Simulation summary

1. Ni2PbSc2 (041) [Cmmm, #65], spin-paired calculation: r2SCAN meta-GGA vacuum work function 3.85 eV
2. Co4Fe3Mn [Im-3m, #229]: r2SCAN meta-GGA total magnetic moment per atom 2.36 Bohr magnetons per atom